DFT results

PtInSn in F-43m / DFT-LDA (remark: doubtful) / density of states within about 0.4 eV of the Fermi level: 0.340 states/eV per atom / energy of mixing from PtSn2 and PtIn2 in the Fm-3m structure: -29.63 meV/atom
Na$_2$MnSnS$_4$ in #82 / PET-OMat-S (machine-learned potential) / volume: 26 Å³/atom
MgTl$_2$SiS$_4$ in #121 / hybrid DFT (HSE06) / density: 4.992 g/cm³ / mean distance to the nearest neighbour: 2.439 Å / lattice constant a: 7.881 Å / lattice constant c: 6.313 Å / mean distance from the S site to its 2 nearest neighbours: 2.313 Å
NaBaAgSnS$_4$ in #82, under 2 GPa / r2SCAN+D3(BJ) / calculated smallest direct gap: 2.161 eV
Sc2InAlN4 in R3m / DFT (PBEsol) / hole mass (harmonic mean over directions): 0.612 m_e / shear modulus (Hill average): 135.3 GPa / Young's modulus (Hill average): 334.8 GPa / elastic constant C11: 412.2 GPa / elastic constant C12: 127.7 GPa
SrAuCuSi$_2$ in #119 / DFT (PBEsol) / elastic constant C33: 177.3 GPa / elastic constant C44: 62.64 GPa / Drude plasma energy (mean over directions): 5.517 eV / Drude plasma energy (in the basal plane): 5.202 eV / Drude plasma energy (along c): 6.098 eV / resistivity times mean free path, ρλ (mean over directions): 13.50 10⁻¹⁶ Ω m²
Sr2CdSe2F2 in P-4m2 / PET-MAD-S 1.6 (machine-learned potential) / volume: 22 Å³/atom
RbAlC$_2$O$_6$ in #148 / DFT (PBEsol) / calculated band gap: 4.6 eV